[r2SCAN+U, with Eu²⁺ and U = 5 eV] Eu3Cu2P2N (R-3m): lowest-lying empty 4f level position calculated with r2SCAN + Hubbard U = 9.3 eV, position of the highest occupied 4f level (r2SCAN+U) = -0.6 eV